Relaxed structures from a DFT study of interstitial Cu at the In core of the perfect 60° dislocation in InP (F-43m)

They can include metastable forms and reference structures, such as a clean host or a free molecule. Learned potentials proposed many of the starting structures, and made any amorphous part.

The defect in the dipole's cell (CuIn288P288, net moment 1 μB), relaxed in r2SCAN:
577
Lattice="19.6787 -20.5315 -0.9592 23.5939 20.5315 0.4259 0 0 16.707" pbc="T T T"
P 23.919 -3.854 -0.069
In 19.041 -2.974 -0.064
P 16.705 -3.884 0.04
In 26.311 -2.966 -0.035
P 21.699 -7.262 0.126
In 24.098 -6.414 0.104
P 31.591 -3.55 0.09
P 21.518 -17.532 0.21
In 23.974 -16.661 0.204
P 24.136 -14.091 0.225
In 26.581 -13.264 0.231
P 26.642 -10.673 0.196
In 21.766 -9.823 0.204
In 29.079 -9.82 0.228
P 29.124 -7.203 0.181
In 16.902 -6.422 0.207
In 31.546 -6.196 0.192
P 11.421 -0.63 0.239
In 16.793 -16.686 0.265
P 16.942 -14.131 0.338
In 19.335 -13.247 0.263
P 19.371 -10.69 0.263
In 14.617 -9.852 0.399
P 14.548 -7.322 0.41
In 34.226 -2.854 0.394
P 12.241 -10.717 0.537
In 12.06 -3.084 0.456
In 9.824 -6.616 0.644
P 42.157 -0.469 0.581
P 34.934 -0.363 0.593
In 37.425 0.44 0.572
P 7.41 -7.329 0.771
P 9.802 -4.127 0.802
P 37.988 2.954 0.762
In 5.358 -2.934 0.932
In 33.453 4.056 0.935
In 35.852 7.297 0.889
P 33.438 6.565 1.008
P 6.045 -0.448 1.141
In 1.329 0.466 1.105
P 31.084 3.221 1.142
In 31.016 10.686 1.115
In 8.573 0.384 1.164
P 9.214 2.9 1.193
In 28.654 7.372 1.21
P 28.613 9.893 1.229
In 11.793 3.608 1.275
P 11.772 6.261 1.251
P 26.309 6.427 1.325
In 14.188 7.213 1.32
P 14.208 9.831 1.254
P 21.488 9.811 1.347
In 16.648 10.674 1.324
In 23.887 10.69 1.316
P 23.953 13.247 1.348
P 16.732 13.256 1.323
In 26.346 14.152 1.305
P 16.856 2.956 1.446
In 26.447 3.882 1.388
P 19.116 6.389 1.387
In 21.521 7.25 1.381
In 19.18 14.095 1.365
P 19.411 16.654 1.428
P 26.546 16.701 1.395
In 21.867 17.545 1.435
P 14.92 -0.557 1.465
P 24.105 2.96 1.487
In 19.263 3.824 1.48
In 17.258 0.405 1.634
P 22.163 -0.461 1.726
P 29.318 -0.413 1.726
In 24.529 0.429 1.719
P 20.279 -3.851 2.041
In 22.657 -2.985 2.004
In 31.419 0.874 2.001
P 27.685 -3.799 2.058
In 15.496 -3.006 2.11
In 30.133 -2.874 2.113
P 25.372 -7.246 2.192
In 20.476 -6.402 2.209
In 27.79 -6.375 2.222
P 17.929 -17.57 2.344
In 20.348 -16.663 2.301
P 20.519 -14.103 2.345
In 22.934 -13.237 2.313
P 22.987 -10.669 2.29
P 30.284 -10.728 2.323
In 25.407 -9.823 2.276
P 18.102 -7.279 2.297
P 32.738 -7.155 2.304
In 15.797 -13.241 2.437
In 18.181 -9.827 2.355
In 35.213 -6.378 2.444
P 15.802 -10.701 2.476
In 13.357 -6.483 2.511
P 13.219 -3.962 2.522
P 35.402 -3.802 2.485
In 11.046 -9.913 2.643
In 37.92 -2.984 2.556
P 11.012 -7.405 2.714
P 38.552 -0.475 2.653
In 41.009 0.431 2.659
In 34.045 0.673 2.784
In 6.285 -6.443 2.878
In 8.774 -3.176 2.919
In 36.939 3.914 2.869
P 6.373 -3.908 3.002
P 34.549 3.157 3.014
P 37.006 6.442 2.965
In 32.259 7.368 3.116
P 2.459 -0.428 3.187
In 4.924 0.462 3.224
P 5.481 2.994 3.249
In 29.921 4.066 3.241
P 32.217 9.882 3.185
P 9.525 -0.733 3.283
In 7.99 3.794 3.277
P 8.106 6.381 3.282
P 29.862 6.572 3.284
In 10.571 7.181 3.332
In 27.444 10.728 3.332
In 13.01 10.751 3.329
In 13.553 0.256 3.425
P 13.136 2.841 3.385
P 15.45 6.371 3.425
In 25.116 7.28 3.417
P 17.862 9.808 3.417
P 25.067 9.83 3.401
In 20.284 10.665 3.434
P 20.368 13.229 3.45
P 27.48 13.266 3.383
In 22.784 14.111 3.443
P 27.648 3.016 3.481
In 15.55 3.783 3.501
P 22.735 6.394 3.473
In 17.874 7.233 3.464
P 23.015 16.667 3.515
In 25.434 17.592 3.493
P 20.517 2.967 3.588
In 22.898 3.84 3.563
P 18.542 -0.456 3.764
P 25.766 -0.465 3.844
In 20.914 0.426 3.779
In 28.088 0.508 3.781
P 23.936 -3.846 4.114
In 19.046 -2.973 4.108
In 26.345 -2.979 4.118
P 16.708 -3.883 4.216
P 21.707 -7.258 4.3
P 29.098 -7.189 4.31
In 24.108 -6.406 4.265
P 31.583 -3.561 4.264
P 21.516 -17.532 4.383
In 16.802 -16.683 4.444
In 23.973 -16.66 4.378
P 24.137 -14.091 4.399
In 26.582 -13.262 4.404
In 19.339 -13.245 4.439
P 19.374 -10.687 4.438
P 26.643 -10.672 4.367
In 21.77 -9.819 4.376
In 29.077 -9.805 4.391
In 16.898 -6.421 4.383
In 31.526 -6.211 4.366
P 11.42 -0.632 4.415
P 16.945 -14.128 4.515
In 14.616 -9.853 4.576
P 14.545 -7.323 4.587
In 12.059 -3.086 4.632
In 34.226 -2.882 4.569
P 12.239 -10.717 4.715
P 42.149 -0.465 4.737
In 9.824 -6.619 4.821
P 35.024 -0.412 4.826
In 37.491 0.436 4.767
P 7.41 -7.336 4.948
P 37.998 2.958 4.947
P 9.801 -4.13 4.979
In 5.358 -2.933 5.109
In 33.445 4.055 5.132
In 35.851 7.297 5.07
P 33.437 6.564 5.19
P 6.045 -0.448 5.317
In 8.573 0.383 5.34
In 1.325 0.466 5.272
P 31.083 3.191 5.316
In 31.016 10.678 5.292
P 9.215 2.898 5.37
P 11.777 6.25 5.431
In 28.666 7.344 5.395
P 14.21 9.828 5.432
P 28.618 9.871 5.406
In 11.795 3.602 5.453
P 26.312 6.42 5.502
In 14.189 7.21 5.497
P 21.484 9.811 5.523
In 16.649 10.673 5.499
In 23.883 10.691 5.494
P 23.952 13.248 5.525
P 16.732 13.255 5.493
In 19.18 14.095 5.538
In 26.343 14.158 5.479
P 14.917 -0.557 5.64
P 16.853 2.956 5.621
In 26.462 3.876 5.57
P 19.113 6.389 5.562
In 21.517 7.25 5.555
P 19.411 16.656 5.597
P 26.545 16.705 5.571
In 21.868 17.547 5.608
P 24.114 2.963 5.665
In 19.26 3.824 5.654
In 17.255 0.404 5.806
P 22.166 -0.459 5.904
P 29.329 -0.417 5.908
In 24.532 0.432 5.898
P 20.278 -3.85 6.217
In 22.655 -2.984 6.17
In 31.449 0.843 6.2
P 27.689 -3.802 6.253
In 15.494 -3.006 6.284
In 30.137 -2.879 6.295
In 25.407 -9.824 6.444
P 25.371 -7.247 6.362
In 20.474 -6.402 6.377
In 27.789 -6.379 6.364
P 17.939 -17.568 6.522
In 20.356 -16.661 6.479
P 20.522 -14.102 6.521
In 22.937 -13.237 6.488
P 22.987 -10.669 6.465
P 30.284 -10.732 6.485
In 18.18 -9.827 6.53
P 18.1 -7.279 6.471
P 32.737 -7.161 6.475
In 15.798 -13.24 6.615
In 35.215 -6.391 6.618
P 15.801 -10.701 6.652
In 13.357 -6.484 6.69
P 13.218 -3.963 6.698
P 35.408 -3.818 6.659
In 37.926 -2.992 6.732
In 11.044 -9.916 6.821
P 38.604 -0.491 6.836
In 41.046 0.432 6.837
P 11.012 -7.407 6.892
In 34.076 0.672 6.964
In 6.285 -6.441 7.053
In 8.774 -3.175 7.096
In 36.94 3.916 7.052
P 37.007 6.443 7.145
P 6.373 -3.906 7.178
P 34.551 3.157 7.203
In 32.255 7.362 7.3
P 2.454 -0.426 7.358
In 4.921 0.462 7.398
P 5.48 2.994 7.424
P 32.215 9.877 7.364
P 9.525 -0.732 7.461
In 7.989 3.792 7.452
In 29.949 4.012 7.46
P 8.105 6.38 7.456
P 29.87 6.531 7.468
In 10.57 7.178 7.504
In 13.01 10.746 7.505
In 27.44 10.736 7.495
In 13.554 0.257 7.604
P 13.135 2.842 7.566
P 15.45 6.372 7.604
P 22.732 6.397 7.647
In 17.874 7.233 7.641
In 25.114 7.277 7.591
P 17.861 9.809 7.595
P 25.066 9.828 7.575
In 20.283 10.666 7.611
P 20.366 13.231 7.625
P 27.478 13.272 7.554
In 22.783 14.113 7.619
P 27.654 3.001 7.663
In 15.55 3.783 7.678
In 22.895 3.845 7.734
P 23.015 16.67 7.689
In 25.434 17.593 7.67
P 20.514 2.97 7.761
P 18.533 -0.458 7.937
In 20.901 0.427 7.947
P 25.777 -0.456 8.027
In 28.116 0.495 7.979
P 23.915 -3.855 8.296
In 19.039 -2.975 8.281
In 26.308 -2.978 8.268
P 29.126 -7.212 8.439
In 24.09 -6.417 8.422
P 16.703 -3.885 8.391
P 31.597 -3.564 8.438
P 26.641 -10.676 8.539
In 21.766 -9.824 8.549
P 21.693 -7.263 8.473
In 31.55 -6.206 8.543
P 21.52 -17.531 8.561
In 16.808 -16.683 8.622
In 23.976 -16.661 8.555
P 24.136 -14.092 8.576
In 26.582 -13.267 8.579
In 19.34 -13.246 8.615
P 19.37 -10.689 8.614
In 29.08 -9.829 8.556
In 16.9 -6.423 8.561
P 11.42 -0.631 8.592
P 16.947 -14.128 8.691
In 34.238 -2.894 8.744
In 14.614 -9.856 8.753
P 14.546 -7.325 8.764
In 12.06 -3.085 8.808
P 12.238 -10.723 8.893
P 42.165 -0.468 8.921
In 37.536 0.433 8.936
In 9.824 -6.617 8.998
P 35.079 -0.439 8.974
P 7.409 -7.33 9.123
P 38.005 2.959 9.124
P 9.802 -4.128 9.155
In 5.357 -2.932 9.285
In 33.421 4.033 9.324
In 35.844 7.289 9.251
P 33.431 6.548 9.371
P 6.041 -0.446 9.494
In 8.571 0.384 9.517
In 1.336 0.466 9.452
P 9.213 2.9 9.547
P 31.091 3.107 9.541
In 28.652 7.369 9.545
In 31.014 10.685 9.466
In 11.793 3.608 9.633
P 11.772 6.26 9.612
P 14.207 9.829 9.612
P 28.612 9.891 9.569
In 26.463 3.868 9.748
P 19.114 6.39 9.74
P 26.31 6.415 9.673
In 14.188 7.211 9.676
In 21.519 7.251 9.733
P 21.486 9.812 9.7
In 16.649 10.671 9.678
In 23.885 10.692 9.669
P 23.951 13.249 9.701
P 16.732 13.252 9.672
In 19.18 14.092 9.716
In 26.344 14.156 9.656
P 26.544 16.705 9.748
P 14.919 -0.556 9.818
P 16.854 2.957 9.799
P 24.106 2.972 9.836
In 19.261 3.825 9.831
P 19.415 16.653 9.775
In 21.871 17.547 9.785
In 17.257 0.405 9.985
P 22.143 -0.46 10.072
P 29.344 -0.423 10.099
In 24.498 0.443 10.053
In 22.631 -2.982 10.347
In 27.744 -6.478 10.422
P 20.262 -3.855 10.392
P 25.331 -7.272 10.527
P 27.711 -3.833 10.453
In 15.495 -3.006 10.462
In 30.167 -2.863 10.47
P 22.974 -10.678 10.641
In 25.391 -9.848 10.613
In 20.479 -6.405 10.56
P 17.941 -17.568 10.701
In 20.357 -16.664 10.657
P 20.519 -14.105 10.699
In 22.933 -13.245 10.665
P 30.276 -10.705 10.675
In 18.181 -9.828 10.707
P 18.104 -7.28 10.65
P 32.74 -7.154 10.658
In 31.451 0.805 10.665
In 15.799 -13.241 10.791
P 15.802 -10.701 10.829
In 35.221 -6.388 10.799
P 35.417 -3.817 10.839
In 13.358 -6.482 10.866
P 13.219 -3.961 10.875
In 37.932 -2.989 10.908
In 11.046 -9.91 10.996
P 38.619 -0.491 11.021
In 41.054 0.431 11.017
P 11.014 -7.402 11.068
In 34.169 0.645 11.108
In 6.285 -6.441 11.23
In 36.94 3.912 11.231
In 8.774 -3.175 11.272
P 37.01 6.441 11.321
P 6.373 -3.905 11.355
P 34.553 3.149 11.384
P 2.454 -0.425 11.542
In 32.248 7.376 11.469
P 32.217 9.89 11.538
P 9.525 -0.732 11.637
In 4.921 0.463 11.578
P 5.481 2.996 11.603
In 7.99 3.796 11.631
In 29.926 4.095 11.577
P 8.105 6.386 11.635
P 29.847 6.599 11.625
P 13.137 2.842 11.742
In 10.568 7.191 11.689
In 27.444 10.73 11.675
In 13.012 10.754 11.687
P 27.479 13.268 11.732
In 13.555 0.257 11.781
P 27.665 2.994 11.83
P 15.451 6.372 11.78
P 22.736 6.397 11.824
In 17.876 7.234 11.819
In 25.118 7.278 11.764
P 17.863 9.809 11.773
P 25.067 9.829 11.751
In 20.285 10.667 11.789
P 20.366 13.232 11.804
In 22.783 14.114 11.797
In 25.433 17.593 11.848
P 20.514 2.97 11.94
In 15.552 3.783 11.856
In 22.894 3.843 11.915
P 23.013 16.671 11.87
P 18.536 -0.456 12.117
In 20.906 0.429 12.132
In 28.073 0.464 12.131
P 25.719 -0.419 12.191
P 23.887 -3.858 12.466
In 19.039 -2.973 12.463
In 26.237 -2.905 12.455
In 24.114 -6.413 12.623
Cu 28.174 -4.882 12.558
P 16.703 -3.883 12.57
P 31.618 -3.534 12.623
P 21.52 -17.532 12.741
In 23.976 -16.66 12.734
P 26.624 -10.665 12.721
In 21.768 -9.823 12.731
In 29.052 -9.812 12.744
P 21.711 -7.261 12.654
P 29.089 -7.109 12.669
In 16.902 -6.421 12.738
In 31.563 -6.182 12.725
In 16.806 -16.682 12.8
P 24.137 -14.089 12.754
In 26.583 -13.263 12.759
In 19.34 -13.245 12.794
P 19.372 -10.688 12.792
P 11.42 -0.63 12.769
P 16.948 -14.128 12.869
In 14.62 -9.849 12.93
P 14.548 -7.32 12.941
In 34.269 -2.857 12.919
In 12.06 -3.084 12.985
P 12.243 -10.709 13.069
P 42.155 -0.465 13.112
In 37.539 0.426 13.122
In 9.825 -6.616 13.174
P 35.105 -0.418 13.182
P 7.41 -7.329 13.3
P 9.802 -4.128 13.332
P 38.009 2.954 13.3
In 35.855 7.306 13.423
In 5.358 -2.932 13.462
In 33.435 4.079 13.494
P 33.439 6.586 13.54
In 1.329 0.466 13.636
In 31.015 10.685 13.644
P 6.043 -0.446 13.672
In 8.572 0.385 13.694
P 9.214 2.901 13.724
P 31.051 3.302 13.679
In 28.656 7.365 13.74
In 31.476 0.804 13.82
In 11.794 3.607 13.808
P 11.775 6.259 13.786
P 26.311 6.419 13.85
P 14.211 9.83 13.788
P 28.613 9.889 13.755
In 23.887 10.691 13.845
In 26.345 14.155 13.832
In 26.463 3.872 13.899
P 19.116 6.389 13.917
In 14.191 7.212 13.852
In 21.521 7.251 13.909
P 21.487 9.812 13.877
In 16.651 10.674 13.856
P 23.952 13.248 13.878
P 16.733 13.256 13.854
In 19.18 14.096 13.895
P 26.545 16.704 13.925
P 14.92 -0.556 13.995
P 16.855 2.957 13.976
P 24.109 2.971 14.017
In 19.262 3.825 14.01
P 19.41 16.657 13.958
In 21.868 17.549 13.966
In 17.258 0.405 14.164
P 22.149 -0.459 14.26
P 29.307 -0.4 14.256
In 24.506 0.442 14.273
In 22.635 -2.981 14.537
P 20.264 -3.855 14.573
P 27.714 -3.811 14.594
In 15.496 -3.005 14.64
In 30.167 -2.822 14.648
P 25.352 -7.259 14.732
In 20.479 -6.405 14.736
In 20.354 -16.663 14.835
In 22.934 -13.241 14.844
P 22.979 -10.674 14.822
P 30.275 -10.703 14.842
In 25.396 -9.836 14.815
P 18.104 -7.282 14.826
P 32.741 -7.151 14.835
P 17.938 -17.57 14.879
P 20.519 -14.104 14.877
In 18.179 -9.83 14.885
In 27.768 -6.442 14.856
In 15.792 -13.247 14.967
P 15.8 -10.705 15.006
In 13.358 -6.481 15.043
In 35.219 -6.378 14.98
P 35.406 -3.806 15.028
P 13.219 -3.96 15.052
In 37.922 -2.987 15.091
In 11.046 -9.911 15.174
P 11.013 -7.402 15.245
P 38.593 -0.487 15.224
In 41.035 0.43 15.21
In 33.875 0.645 15.209
In 6.285 -6.44 15.407
In 8.775 -3.174 15.449
In 36.912 3.897 15.394
P 6.374 -3.905 15.532
P 34.529 3.112 15.536
P 37.002 6.431 15.493
In 32.249 7.374 15.648
P 2.456 -0.428 15.721
P 32.216 9.889 15.717
P 9.526 -0.731 15.813
In 4.922 0.463 15.756
P 5.481 2.995 15.781
In 7.99 3.796 15.808
In 29.906 4.064 15.785
P 8.105 6.386 15.812
P 29.853 6.578 15.822
P 13.137 2.842 15.918
In 10.568 7.192 15.857
In 25.117 7.277 15.941
P 25.068 9.828 15.928
In 27.443 10.735 15.855
In 13.011 10.756 15.858
P 27.479 13.271 15.91
In 13.555 0.257 15.958
P 27.634 3.02 16.014
In 15.553 3.783 16.033
P 15.452 6.372 15.957
P 22.735 6.398 16.003
In 17.876 7.234 15.996
P 17.864 9.809 15.95
In 20.286 10.666 15.966
P 20.367 13.231 15.981
In 22.785 14.112 15.974
P 23.014 16.668 16.046
In 25.434 17.59 16.025
P 20.516 2.969 16.118
In 22.897 3.846 16.092
P 18.536 -0.458 16.296
In 20.905 0.427 16.316
In 28.115 0.52 16.296
P 25.779 -0.451 16.371
